When CdMnTe2 (R3m, no. 160) is calculated with PBEsol (remark: not the ground state), the lattice constant a is 4.522 Å, the lattice constant c is 21.86 Å, the density is 5.438 g/cm³, the mean distance to the nearest neighbour is 2.723 Å, the shortest distance from Te to its first shell of neighbours is 2.682 Å and the longest distance from Te to its first shell of neighbours is 2.810 Å.
We ran PBE on VW (Cmmm, no. 65) and found that its lattice constant a is 3.098 Å, its lattice constant b is 4.451 Å, its lattice constant c is 4.292 Å, its density is 13.18 g/cm³, its mean distance to the nearest neighbour is 2.647 Å and its shortest distance from W to its first shell of neighbours is 2.647 Å.
When O4SrVZn (I4mm, no. 107) is calculated with PBE, the lattice constant a is 3.742 Å, the lattice constant c is 12.61 Å, the density is 5.040 g/cm³ and the mean distance to the nearest neighbour is 1.930 Å.
We ran PBE+D3(BJ) on AlB3N4 (Imm2, no. 44) (under 3 GPa) and found that its lattice constant a is 2.628 Å, its lattice constant b is 12.35 Å, its lattice constant c is 4.694 Å, its density is 2.517 g/cm³, its mean distance to the nearest neighbour is 1.495 Å and its shortest distance from Al to its first shell of neighbours is 1.657 Å.
We ran PBE on Al3Ga2P5 (I-4m2, no. 119) (under 6 GPa) and found that its lattice constant a is 3.813 Å, its lattice constant c is 26.89 Å, its density is 3.187 g/cm³ and its mean distance to the nearest neighbour is 2.332 Å.
We ran PBE on Mg2CdCo3O6 (P3m1) and found that its lattice constant a is 3.042 Å, its lattice constant c is 15.26 Å, its density is 5.890 g/cm³ and its mean distance to the nearest neighbour is 2.142 Å.
We ran PBEsol on Cl6CsGeNa (F-43m, no. 216) and found that its lattice constant a is 10.18 Å, its density is 2.778 g/cm³, its mean distance to the nearest neighbour is 2.503 Å, its shortest distance from Cs to its first shell of neighbours is 3.607 Å and its longest distance from Cs to its first shell of neighbours is 3.607 Å.
We ran PBEsol on 4H-carborundum (P6_3mc, no. 186) (under 10 GPa) and found that its lattice constant a is 3.034 Å, its lattice constant c is 9.929 Å, its density is 3.364 g/cm³, its mean distance to the nearest neighbour is 1.858 Å, its shortest distance from Si to its first shell of neighbours is 1.856 Å and its longest distance from Si to its first shell of neighbours is 1.867 Å. Experimentally, SiC (4H, P63mc) at ambient pressure has a = 3.081, c = 10.085 Å and a density of 3.22 g/cm³ (298 K, from lattice parameters).